Calculated properties

With SevenNet-0 (machine-learned potential), we obtain for AlGa3Sb4 [P3m1] (at 6 GPa) an atomic volume of 27 A^3/atom.
Calculations on rock-salt LaAs [No. 225] (at 3 GPa) with DFT (PBE) (remark: without LO-TO splitting) yield an ω_max(Γ) of 134 cm-1.
Calculations on In3PAsSb [No. 44] with PET-MAD-S 1.6+D3(BJ) (machine-learned potential) yield a VRH shear modulus G of 25.03 GPa, an E_VRH of 65.30 GPa, a Hill-averaged Poisson ratio of 0.304, a Vickers hardness (empirical model) of 3.780 GPa, a polycrystalline longitudinal sound velocity of 4.042 km/s and a transverse wave speed c_T in a polycrystalline solid of 2.144 km/s.
With DFT (PBE), we obtain for CaSnMoO6 [No. 149] a formation energy of -2.1 eV/atom.
Calculations on In2AlN3 [No. 44] (-1.2% uniaxial strain along [001]) with DFT (PBEsol) (remark: without LO-TO splitting) yield an ω_max(Γ) of 673 cm-1.
With DFT (PBEsol), we obtain for CdMnTe2 [I-42d] (at 1.5 GPa) a crystal density of 5.635 g/cc, a ⟨d_NN⟩ of 2.694 Å and a shortest distance between cadmium and a neighbouring atom of 2.788 Å.
Calculations on B2 LiAu with PET-MAD-S 1.6 (machine-learned potential) yield an atomic volume of 15 A^3/atom.
When V (Im-3m) at ambient pressure is measured, a = 3.024 Å (298 K, X-ray diffraction). When V (bcc, Im-3m) at ambient pressure is measured, the density is 6.1 g/cm³. With DFT (PBEsol), we obtain for V [Im-3m] (at 2.5 GPa) a cell parameter a of 2.948 Å, a crystal density of 6.606 g/cc, a ⟨d_NN⟩ of 2.553 Å, a shortest V–neighbor distance in the first coordination shell of 2.553 Å, a maximum first-shell V–neighbour separation r_max of 2.553 Å and a volume change of -1.236 %.
Calculations on GeSi4C [No. 44] with r2SCAN meta-GGA (remark: doubtful: it includes the strain energy of another functional's geometry) yield a formation energy of 0.3 eV/atom.
Calculations on Ga2CS [R3m] (+2% uniaxial strain along [0001]) with PET-OMat-S (machine-learned potential) yield a lowest Γ-point phonon frequency excluding acoustic modes (imaginary reported as negative) of 96.33 cm-1.
Calculations on CsCl-type IrAl (at 5 GPa) with AM05 yield a calculated energy gap of 0.0 eV.
Calculations on TaRu2Ag [Fm-3m] (at 15 GPa) with DFT (PBE) yield an atomic volume of 15 A^3/atom.
With DFT-LDA, we obtain for Ge4SSe2Te [Pm] (+2% biaxial strain in the (001) plane, other dimensions held) an average electron effective mass of 0.23 m_e.
Calculations on CuAu-ordered Ga2PAs [No. 115] with DFT (PBE) yield a bulk modulus B_0 of 69 GPa.
With DFT (PBEsol), we obtain for CoIr [No. 166] (on the lattice of CoFe) an unscreened plasma frequency along c of 8.324 eV, an orientation-averaged ρλ product of 3.838 10⁻¹⁶ Ω m², an in-plane ρλ product of 3.749 10⁻¹⁶ Ω m² and a ρλ along the c-axis of 4.031 10⁻¹⁶ Ω m².
With PET-MAD-S 1.6 (machine-learned potential), we obtain for BaSrTi2O6 [P4/mmm] (remark: without LO-TO splitting) an ω_max(Γ) of 695 cm-1.
Calculations on In4Al2P3Sb3 [No. 8] (+3.6% uniaxial strain along [100]) with r2SCAN meta-GGA yield an atomic volume of 29 A^3/atom.
With DFT (PBE), we obtain for MnFeNi6 [No. 123] a density of states within about 0.2 eV of the Fermi energy of 0.718 states/eV per atom, a spin polarization near the Fermi level of -35.30 % and a largest local magnetic moment (spin contribution) of 3.184 μ_B.
With DFT (PBE), we obtain for LaYTa2O8 [C2] a calculated min. direct gap of 4.262 eV.
With MACE-MPA-0 (machine-learned potential), we obtain for MgCu4S5 [No. 160] (remark: without LO-TO splitting) an ω_max(Γ) of 343 cm-1.
With PBE+D3(BJ), we obtain for MoWP2I2 [No. 187] (at 2 GPa) a volume change of -2.599 %.
Calculations on a sheet of BSb (+2.4% biaxial strain in its plane) with PBE+D3(BJ) yield an IP of 4.6 eV.
Calculations on Co2CrFe3O8 [No. 166] (-1.5% biaxial strain in the (0001) plane) with MACE-MPA-0 (machine-learned potential) yield an atomic volume of 11 A^3/atom.
Calculations on Ba2PbSnO6 [No. 123] (-1.5% biaxial strain in the (001) plane) with PET-MAD-S 1.6 (machine-learned potential) yield an atomic volume of 15 A^3/atom.